Ni2Ga3 in P-3m1, no. 164, r2SCAN structure | HSE | ρλ along the a axis at constant λ 11.1 ×10⁻¹⁶ Ω m² | ρ₀λ product along c (constant mean free path approximation) 17.0 ×10⁻¹⁶ Ω m² | ratio λ/⟨σ⟩ of mean free path to direction-averaged conductivity (constant λ) 12.6 ×10⁻¹⁶ Ω m²
pair of neutral S and Pt atoms in vacuum, lowest electronic state found, relative to the separate atoms | scalar-relativistic PBE0 (remark: not checked against measurements) | two-body interaction energy at 0.3 Å separation 7313.2 eV | two-body interaction energy at 0.35 Å separation 4907.6 eV | two-body interaction energy at 0.4 Å separation 3403.0 eV | two-body interaction energy at 0.45 Å separation 2405.9 eV | two-body interaction energy at 0.5 Å separation 1735.2 eV | two-body interaction energy at 0.6 Å separation 962.1 eV
gas-phase reaction AlH2Cl → AlH + HCl | PBE0-D3(BJ) (remark: not checked against measurements) | enthalpy of activation, ΔH‡, at T = 298 K for one step 280.5 kJ/mol | S_TS − S_reactants at 298 K and 1 bar, single step 12 J/(mol K)
hexagonal lanthana in P-3m1, no. 164, C at the La position (CLa), charge +3, spin 1, about C1 symmetry, nucleus: O with 1 C at 1.28 Å and 3 La at 2.67 to 3.18 Å, 3.13 Å from the atom with the most spin | r2SCAN on HSE06 geometries (remark: a lower, rearranged state exists; not fully relaxed; in a test radical the isotropic part was over 25% off the all-electron value) | ¹⁷O A_iso -9.57 MHz | ¹⁷O dipolar hyperfine coupling T (A∥ = a_iso + 2T) -4.67 MHz
bare Ru(0001), O atom (bonded to 3 Ru of the surface) of the adsorbed product of the step MoO2Cl2 → MoOCl2* + O*, coverage 0.99 per nm² | PBEsol ΔSCF on r2SCAN+rVV10 geometries (remark: not checked against measurements; the product may have lower forms) | BE(O 1s) + Φ(adsorbate-free surface) − BE(O 1s, O bonded to Mo in MoO2Cl2 gas) -2.61 eV
amorphous SiO2 with 4.1 OH per 100 Å² of surface, inhibitor layer of 1,2,4-triazole (bound by triazole + OH* → C2H2N3* + H2O), 1.45 nm² cell | ωB97M-V//r2SCAN+rVV10 (remark: r2SCAN+rVV10 missed its lab check on layers' densities and losses; one patch of a glass that a learned potential made; the full layer is unfavourable at 200 °C and 100 Pa; the slab has a lower form; this layer may not form) | incremental reaction energy per molecule from 2.8 to 3.4 molecules per nm² 0.53 eV | incremental reaction energy per molecule from 3.4 to 4.1 molecules per nm² 1.40 eV
bare Cu(111) surface, reaction RuCp2 → C10H9Ru* + H* (by C-H scission; RuCp2 = bis(cyclopentadienyl)ruthenium) at a full inhibitor layer of ethanol (bound by EtOH → C2H5O* + ½ H2; 4.7 per nm²), 1.48 nm² cell | r2SCAN+rVV10 (remark: an unconfirmed saddle; the inhibitors move aside, over an unknown barrier) | d_TS(C–H), reacting atoms 1.59 Å | d_TS(H–Cu), reacting atoms 1.81 Å | d_TS(C–Cu), reacting atoms 2.04 Å
adsorbed SiF on the (211) surface of rhodium, 1.07 nm² cell | r2SCAN+rVV10//rev-vdW-DF2 (remark: the surface itself rearranges; at best metastable in rev-vdW-DF2; a forced packing, past saturation; the slab's lower magnetic state isn't used) | mean formation energy per adsorbate at 13.1 per nm², referenced to HF(g), SiH4(g) and H2(g) -2.88 eV
a free-standing (111) film of 5 cation layers cut from rhombohedral (R3) HfO2, indexed on a 5.1 × 5.1 × 5.1 Å cell, with 2 H2O taken up on each face per 44 Å² cell, faces named by its polarization as cut | one-shot HSE06 on r2SCAN+rVV10 orbitals and geometries (remark: the same calculation in r2SCAN+rVV10 missed its lab check; the film left that phase as it relaxed, and what it became depends on the search; rough, as the bare film leaves this phase) | adsorption energy per H2O relative to the bare film (negative if favorable) -1.290 eV
substitutional O atom in the top layer of Ti(0001), O relaxes off the site | RPBE on rescaled rev-vdW-DF2 geometries (remark: the same calculation in rev-vdW-DF2 missed its lab check on pure metals; magnetic, but relaxed without spin; metastable, as the impurity lies lower away from the site) | O-for-Ti substitutional energy with μ(O) = E(H2O, gas) − E(H2, gas) and μ(Ti) = E(solid Ti) per atom -1.85 eV | seg. energy (ref. like site at depth 4.5 Å, negative favors this site) -1.05 eV
SrTiO3 in the perovskite structure with 1 La and 1 Al substituting for Sr and Ti, respectively, per 4 f.u., lowest arrangement found, (001) film at +3% biaxial strain, space group P1, pseudocubic axes a ≤ b, single domain at 0 K and fixed strain | GGA-PBEsol (remark: the same calculation in r2SCAN+rVV10 missed its lab check; for one orientation of the dopants; the cell is polar, so this may be a frozen ferroelectric's response; omits the quantum motion that keeps real SrTiO3 non-polar) | relative permittivity normal to the film between −1 and +1 MV/cm 48.3 | out-of-plane ΔP at 1 MV/cm (stiffer polarity) 4.06 μC cm⁻² | out-of-plane energy storage density at 1 MV/cm (stiffer polarity) 2.01 J/cm³
Al3Li in Pm-3m, no. 221, randomly distributed substitutional Li on Al sites, 5.8 per 100 lattice sites, or 8% of the Al sites | LDA on PBEsol geometries | g(E_F), electronic density of states per atom at the Fermi level 0.34 states/(eV atom)
Si0.5Ge0.5(100)-(2×1) slab with one H adsorbed on each atom of the surface dimers, reaction Ge-H* + SiMe3(NMe2) → Ge-SiMe3* + HNMe2 (SiMe3(NMe2) = (dimethylamino)trimethylsilane), 1.22 nm² cell | optB88-vdW//r2SCAN+rVV10 (remark: r2SCAN+rVV10 missed its lab check on barriers; one random arrangement of the alloy) | surface reaction barrier starting from the adsorbed state 0.85 eV | E_TS relative to the separated reactants 0.23 eV
Te-doped polar orthorhombic HfO2 (Pca2₁) with Te on 6.25% of cation sites, stress-free, one quasi-random Hf30Te2O64 cell | HSE (remark: not checked against measurements) | calculated band gap (counting any defect levels) 4.88 eV
the aqueous cleavage of the Zr-N bond of Zr(OH)3-NH2 (a cluster model of the oxidised surface of a nitride of Zr) by F⁻, 3 further explicit waters, etchant at 1 mol/L, a path on which the metal first binds the new group | LC-ωPBE-D3(BJ)/SMD//B3LYP-D4 (remark: this method missed its lab check; the metal has fewer neighbors than in many solids, so may react far more easily than its film; the metal may hold too few waters; ωB97M-V's barriers on metals are below measured ones) | effective activation Gibbs energy at 25 °C (maximum rise above the lowest preceding minimum, reactants included) 40.6 kJ/mol | log10 k (Eyring, per bond, k in s⁻¹, 25 °C, 1 M etchant) 5.7
InN(11-20) clean surface, reaction Ga (adatom) + In (top layer) → Ga (top layer) + In (adatom) (an adatom's exchange into the top layer), 1.40 nm² cell | transition-state theory on HSE06-D3(BJ)//r2SCAN+rVV10 (remark: not checked against measurements; its electronic state is in doubt) | log10(k/s⁻¹) from an intermediate at 400 °C 2.7 | log10(k/s⁻¹) from an intermediate at 550 °C 4.4 | log10(k/s⁻¹) from an intermediate at 700 °C 5.6
niobium (Nb) in Im-3m, no. 229, 1/2[1-11](110) slip, under 2% compressive biaxial strain in the plane | RPBE on r2SCAN geometries (remark: not checked against measurements) | unstable stacking fault energy γ_usf with relaxation only normal to the slip plane 611 mJ/m²
gaseous NbH3, name: niobium trihydride | B2GP-PLYP-D3(BJ)//ωB97X-D3(BJ) (remark: the singlet is spin-contaminated, so the true gap is probably about twice this; a structure keeps a stray imaginary mode) | S–T gap E_singlet − E_triplet (without ZPVE) 0.27 eV
La10Si8O3 in P6/mmm, no. 191, r2SCAN structure | PBEsol + Boltzmann transport with a constant mean free path (remark: not checked against measurements) | orbital magnetoresistance with the field perpendicular to the current (three-axis average, field × mean free path = 100 T nm) 6.4 % | orbital magnetoresistance with the field perpendicular to the current (three-axis average, field × mean free path = 1000 T nm) 120 % | longitudinal Lorentz-force magnetoresistance Δρ/ρ_0 (three-axis mean, B × mean free path = 100 T nm) 3.8 % | longitudinal Lorentz-force magnetoresistance Δρ/ρ_0 (three-axis mean, B × mean free path = 1000 T nm) 43 %
amorphous InGaZnO4, O atom (bonded to 1 In and 2 Ga; 2.37 Å from the defect) at an O vacancy (charge 0; the missing O was bonded to 3 In and 1 Ga; nearest metals Ga at 1.4 Å, In at 1.9 Å, In at 2.2 Å, In at 2.6 Å and Ga at 3.4 Å) | LAK on r2SCAN geometries (remark: such values missed their lab check; a learned potential made the glass) | electric quadrupole coupling constant C_Q of the O-17 nucleus 5.88 MHz
alpha-aluminum oxide, Fe at the Al position (FeAl), neutral, 5 unpaired electrons, averaged over directions | r2SCAN + T-matrix and Boltzmann transport (remark: this method missed its lab check; leaves out scattering by the defect's spin or reorientation) | κ_ph (T = 300 K, n_def = 1 × 10¹⁷ cm⁻³) 39.5 W m-1 K-1 | k_L (300 K, defect conc. 1e18 cm⁻³) 39.5 W m-1 K-1 | k_L (300 K, defect conc. 1e19 cm⁻³) 38.8 W m-1 K-1 | κ_L at 300 K with 1 × 10²⁰ defects/cm³ 34.6 W m-1 K-1 | phonon thermal conductivity at 300 K and a defect density of 1 × 10²¹ cm⁻³ 22.9 W m-1 K-1
bare W(110), reaction Mo(CO)6 → Mo(CO)5* + CO* at a full inhibitor layer of pyrrole (bound by pyrrole → C4H4N* + ½ H2; 4.7 per nm²), less one molecule per cell,, 1.48 nm² cell, gas at 10 Pa | transition-state theory on r2SCAN+rVV10 (remark: not checked against measurements; from a constrained structure, not a true saddle; the product can fall back, so it assumes a further step that takes 1 s; with estimated vibrations) | log10 of net reaction events per site per second at 150 °C, disregarding competing reactions 4.1 | log10 of net reaction events per site per second at 250 °C, disregarding competing reactions 2.3 | log10 of net reaction events per site per second at 350 °C, disregarding competing reactions -0.5
reaction Ir(MeCp)(cod)* → Ir(MeCp)* + cod* on Ir(111), cod: 1,5-cyclooctadiene | rev-vdW-DF2 (remark: this method missed its lab check; DFT didn't follow the whole path) | forward activation barrier from the adsorbed reactant 1.68 eV | saddle-point energy with respect to the gaseous reactant 0.39 eV
gas-phase reaction CH2C(NH2)NH2 → CH2CNH + NH3 | r2SCAN+rVV10//PBE0-D3(BJ) (remark: not checked against measurements) | enthalpy of reaction at 298 K 98.9 kJ/mol